| compound | space group | system | functional | remark | minimum S-Pt distance [Å] |
|---|---|---|---|---|---|
| Pt | Fm-3m | S interstitial defect, alternative low-energy site, S coordinated by 6 Pt, 1.97 Å from the nearest ideal Pt position | DFT (r2SCAN) | run without spin, though r2SCAN would give the crystal moments | 2.20 |